Simulation summary

r2SCAN run on Mn2Al2SiGe [Imma] finished: DOS within ~0.4 eV of EF = 0.321 states/eV per atom, near-EF spin polarization = 29.96 %, largest normal-mode wavenumber at the simulation cell's Brillouin-zone center = 406.6 cm^-1, largest local magnetic moment (spin contribution) = 2.457 μ_B, ΔE_mix vs. P4/nmm MnAlGe and P4/nmm MnAlSi = 4.308 meV/atom
r2SCAN run on 3R-silver indium oxide, +1.2% [1-100] uniaxial strain finished: min. optical phonon freq. at Γ (imag. as negative) = 81.06 cm^-1
LDA run on Co2AlRu3Cu2 [I4mm] (remark: doubtful: it includes the strain energy of another functional's geometry) finished: ΔE_mix vs. P4/mmm CoRu2Cu and P4/mmm CoAl2Cu = -31.58 meV/atom
PBEsol run on TiV4W [F-43m] finished: min. optical phonon freq. at Γ (imag. as negative) = 158.9 cm^-1
MACE-MPA-0 (machine-learned potential) run on ZrPtNi4 [F-43m], under 2.5 GPa finished: mean atomic volume = 13.0 Å³ per atom
r²SCAN+rVV10 run on Hf2CrRh [P4/mmm] (remark: doubtful: it includes the strain energy of another functional's geometry) finished: ΔHf = -0.44 eV atom⁻¹
Stillinger-Weber (force field) run on ordered ZnS0.25Se0.25Te0.5 [Cm], +3% [010] uniaxial strain finished: energy relative to the unstrained structure = 6.556 meV/atom, uniaxial stress (tension positive) = 2.663 GPa
PBEsol run on RuGa2 [Fddd], +1.5% (001) biaxial strain finished: calculated min. direct gap = 1.056 eV
PBEsol run on MgV2O6 [C2/m], +0.8% biaxial strain in the (001) plane (remark: doubtful: this method may have relaxed the cell to another structure than the given one) finished: static relative permittivity = 12.1
LDA run on MgLuNO [Pmc2_1], lattice parameters set to MgLaNO values finished: calculated min. direct gap = 1.602 eV
r2SCAN run on Rh3AgGa2 [P2/m] finished: calculated band-gap energy = 0.00 eV
PBEsol+D3(BJ) run on rubidium azide [R-3m] finished: calculated band-gap energy = 4.23 eV
PET-MAD-S 1.6 (machine-learned potential) run on Sn5Ge4Si [Imm2], +1.5% shear strain between [001] and [100] finished: min. optical phonon freq. at Γ (imag. as negative) = 38.61 cm^-1
PBEsol run on La2Sc3P4As [Imm2] finished: DOS within ~0.2 eV of EF = 0.141 states/eV per atom
r2SCAN run on NbRhGe [F-43m], uniaxially strained by +1.5% along [110], zero transverse strain finished: calculated band-gap energy = 0.87 eV
r2SCAN run on Cu2CdSiS2Te2 [C2] finished: average electron effective mass = 0.15 m₀